Calculated properties

Calculations on a Na–vacancy defect pair (Na_Mg–V_O) in MgO (charge 0, spin 1/2, about C4v symmetry, nucleus: Na with 5 O at 2.21 to 2.22 Å, part of the defect, 4.27 Å from the atom with the most spin) with PBEsol on HSE06 geometries (remark: the isotropic part lacks core polarization) yield a ²³Na isotropic hyperfine coupling constant of 44.2 MHz and an anisotropic ²³Na hyperfine constant b (A∥ = a + 2b) of 6.29 MHz.